Computed values

the reaction MoH2(Cp)* → MoH2* + (Cp)* on Si-terminated tetragonal MoSi2(112) was studied in harmonic transition-state theory on rev-vdW-DF2 (remark: this method missed its lab check on barriers; a much lower path may exist; the saddle is mainly another motion than the bond's breaking), where its log10(k_f/s⁻¹) at 200 °C equals -3.9, its log10(k_f/s⁻¹) at 300 °C equals -0.7 and its log10(k_f/s⁻¹) at 400 °C equals 1.5.
Within harmonic transition-state theory on RPBE//rev-vdW-DF2, the migration of the cyclic ligand from Sc(cyclo[CCHCHCHCH])* onto the Al/Sc-terminated Al3Sc(111) surface, leaving a bare Sc adatom (remark: the saddle has no imaginary mode on a rigid slab; the program warned about an electronic state; a much lower path may exist; DFT didn't follow the whole path) is found to have a log10(k_f/s⁻¹) at 200 °C of -8.1, a log10(k_f/s⁻¹) at 300 °C of -4.4, a log10(k_f/s⁻¹) at 400 °C of -1.8 and a 300 °C reverse rate constant per site at unit coverages, log10(k/s⁻¹) of 7.5.
dissociation of adsorbed CH3C(C)O into CH3CC* and O* on Al-terminated RuAl(100) was studied in harmonic transition-state theory on rev-vdW-DF2 (remark: this method missed its lab check on barriers), where its log10(k_f/s⁻¹) at 200 °C equals -2.1, its log10(k_f/s⁻¹) at 300 °C equals 0.6, its log10(k_f/s⁻¹) at 400 °C equals 2.4 and its 300 °C reverse rate constant per site at unit coverages, log10(k/s⁻¹) equals 2.4.
CH3NHC* → CH3NC* + H* on Cu(111) was studied in harmonic transition-state theory on r2SCAN+rVV10//rev-vdW-DF2 (remark: the same calculation in rev-vdW-DF2 missed its lab check on barriers), where its log10(k_f/s⁻¹) at 200 °C equals -0.2, its log10(k_f/s⁻¹) at 300 °C equals 2.1, its log10(k_f/s⁻¹) at 400 °C equals 3.8 and its 300 °C reverse rate constant per site at unit coverages, log10(k/s⁻¹) equals -0.9.
Within harmonic transition-state theory on RPBE//rev-vdW-DF2, the TiSi2(131) surface step CH2N(ad) → HCN(ad) + H(ad) (Strukturbericht C54, Si/Ti-terminated, cell edges a < b < c) is found to have a log10(k_f/s⁻¹) at 200 °C of 0.9, a log10(k_f/s⁻¹) at 300 °C of 3.0 and a log10(k_f/s⁻¹) at 400 °C of 4.5.
Within harmonic transition-state theory on r2SCAN+rVV10//rev-vdW-DF2, the reaction CH3NC(CH3)O* → CH3C(O)NCH2* + H* on Rh(111) (remark: the same calculation in rev-vdW-DF2 missed its lab check on barriers; the slab's lower magnetic state isn't used) is found to have a log10(k_f/s⁻¹) at 200 °C of 7.4, a log10(k_f/s⁻¹) at 300 °C of 8.3, a log10(k_f/s⁻¹) at 400 °C of 8.9 and a 300 °C reverse rate constant per site at unit coverages, log10(k/s⁻¹) of 5.7.
Within harmonic transition-state theory on rev-vdW-DF2, CH2CH2OH* → CH2CHOH* + H* on Ru(0001) (remark: this method missed its lab check on barriers) is found to have a log10(k_f/s⁻¹) at 200 °C of 9.6, a log10(k_f/s⁻¹) at 300 °C of 10.2, a log10(k_f/s⁻¹) at 400 °C of 10.6 and a 300 °C reverse rate constant per site at unit coverages, log10(k/s⁻¹) of 5.8.
the reaction Co(iPr-amd)2* + O* → Co(CH3CH(CH2)NC(CH3)NCH(CH3)CH3)(iPr-amd)* + OH* on Co(0001) (iPr-amd: N,N'-diisopropylacetamidinate) was studied in harmonic transition-state theory on RPBE//rev-vdW-DF2 (remark: the barrier may be far too high, as the path may not begin at the reactant's lowest pose), where its log10 of the site-normalized forward rate constant in s⁻¹ at unit coverages, 200 °C equals -15.7, its log10 of the site-normalized forward rate constant in s⁻¹ at unit coverages, 300 °C equals -11.1, its log10 of the site-normalized forward rate constant in s⁻¹ at unit coverages, 400 °C equals -7.8 and its 300 °C reverse rate constant per site at unit coverages, log10(k/s⁻¹) equals -5.9.
the reaction Ta(HN(CH3)2)(N(CH3)2)2N* → Ta(N(CH3)2)2N* + HN(CH3)2* on N-terminated ε-TaN(10-11) was studied in harmonic transition-state theory on rev-vdW-DF2 (remark: this method missed its lab check on barriers), where its log10(k_f/s⁻¹) at 200 °C equals 6.3, its log10(k_f/s⁻¹) at 300 °C equals 7.8, its log10(k_f/s⁻¹) at 400 °C equals 8.8 and its 300 °C reverse rate constant per site at unit coverages, log10(k/s⁻¹) equals -3.3.
the reaction SiCl3N(CH3)2* → SiCl2N(CH3)2* + Cl* on Si-terminated NiSi2(111) was studied in harmonic transition-state theory on rev-vdW-DF2 (remark: this method missed its lab check on barriers), where its log10(k_f/s⁻¹) at 200 °C equals 3.0, its log10(k_f/s⁻¹) at 300 °C equals 4.5, its log10(k_f/s⁻¹) at 400 °C equals 5.5, its 300 °C reverse rate constant per site at unit coverages, log10(k/s⁻¹) equals -3.0 and its log10 γ at 300 °C, γ = reaction probability per gas-surface collision equals -8.1.
scission of Al(CH3)2ClI* into Al(CH3)2I* and Cl* on γ-TiAl(110) terminated by Al was studied in harmonic transition-state theory on r2SCAN+rVV10//rev-vdW-DF2 (remark: the same calculation in rev-vdW-DF2 missed its lab check on barriers; a lower path, on which other bonds change too, may exist; the slab's lower magnetic state isn't used; a reactant or product has no intact minimum; further bonds break past the saddle), where its log10(k_f/s⁻¹) at 200 °C equals 3.5, its log10(k_f/s⁻¹) at 300 °C equals 5.2 and its log10(k_f/s⁻¹) at 400 °C equals 6.4.
Within harmonic transition-state theory on RPBE//rev-vdW-DF2, Mo(CH2CHCH2)(CO)* dissociation into Mo(CO)* and CH2CHCH2* on Mo(321) is found to have a log10(k_f/s⁻¹) at 200 °C of 4.7, a log10(k_f/s⁻¹) at 300 °C of 6.0, a log10(k_f/s⁻¹) at 400 °C of 7.0 and a 300 °C reverse rate constant per site at unit coverages, log10(k/s⁻¹) of 7.3.
the reaction CHCC* → CCC* + H* on Ni(111) was studied in harmonic transition-state theory on rev-vdW-DF2 (remark: this method missed its lab check on barriers), where its log10(k_f/s⁻¹) at 200 °C equals 2.4, its log10(k_f/s⁻¹) at 300 °C equals 4.3, its log10(k_f/s⁻¹) at 400 °C equals 5.7 and its 300 °C reverse rate constant per site at unit coverages, log10(k/s⁻¹) equals 6.8.
splitting of Al(C2H5)3* into Al(C2H5)2* + C2H5* on the mixed aluminum/iridium-terminated IrAl(110) surface was studied in harmonic transition-state theory on RPBE//rev-vdW-DF2 (remark: a bond is so stretched that an adsorbate may be little more than its pieces; it probably has a faster way to split; no saddle, as the path falls straight to the products), where its log10(k_f/s⁻¹) at 200 °C equals 12.8, its log10(k_f/s⁻¹) at 300 °C equals 12.7 and its log10(k_f/s⁻¹) at 400 °C equals 12.6.
NCCN* → CCN* + N* on Ir(111) was studied in harmonic transition-state theory on optB88-vdW//rev-vdW-DF2 (remark: the same calculation in rev-vdW-DF2 missed its lab check on barriers), where its log10(k_f/s⁻¹) at 200 °C equals 3.7, its log10(k_f/s⁻¹) at 300 °C equals 5.3, its log10(k_f/s⁻¹) at 400 °C equals 6.5 and its 300 °C reverse rate constant per site at unit coverages, log10(k/s⁻¹) equals -4.0.
CoH(ad) + H(ad) → Co(ad) + H2(ad) on Co/Si-terminated CoSi(100) was studied in harmonic transition-state theory on rev-vdW-DF2 (remark: this method missed its lab check on barriers; no saddle was found on the path), where its log10 of the site-normalized forward rate constant in s⁻¹ at unit coverages, 200 °C equals 9.4, its log10 of the site-normalized forward rate constant in s⁻¹ at unit coverages, 300 °C equals 10.2, its log10 of the site-normalized forward rate constant in s⁻¹ at unit coverages, 400 °C equals 10.9 and its 300 °C reverse rate constant per site at unit coverages, log10(k/s⁻¹) equals 12.0.